DFT results

formula, symmetry, system, functional, remark, ¹⁷O quadrupolar coupling constant C_Q [MHz]
hafnon (hafnium silicate), -, "F_O–P_Si complex, charge -1, spin 1/2, about C1 symmetry, nucleus: O with 1 P at 1.78 Å and 2 Hf at 2.04 to 2.08 Å, 1.78 Å from the atom with the most spin", r2SCAN on HSE06 geometries, "this charge is never the stable one; the sign means little, as η is near 1", -2.98
α-aluminum oxide, R-3c, "C_Al–Ga_Al complex, charge +3, spin 1, about C1 symmetry, nucleus: O with 4 Al at 1.87 to 2.07 Å, 2.44 Å from the atom with the most spin", r2SCAN on HSE06 geometries, "the sign means little, as η is near 1", 1.20
HfO₂ (hafnia), Pca2₁, "Sc_Hf–Si_Hf complex, charge -2, spin 1/2, about C1 symmetry, nucleus: O with 1 Si at 1.68 Å and 2 Hf at 2.17 to 2.22 Å, 1.68 Å from the atom with the most spin", DD-PBE0 on HSE06 geometries, "the electron may be partly the host's own; the sign means little, as η is near 1", 3.13
beta-Ga2O3, C2/m, "Mg on Ga's site next to S on O's site, charge 0, spin 1/2, on the O site with 3 Ga at a mean 1.91 Å and the Ga site with 6 O at a mean 2.00 Å, about C1 symmetry, nucleus: O with 3 Ga at 1.86 to 2.03 Å and 1 Mg at 2.14 Å, 2.98 Å from the atom with the most spin", PBEsol on HSE06 geometries, "this charge is never the stable one; the sign means little, as η is near 1", 3.13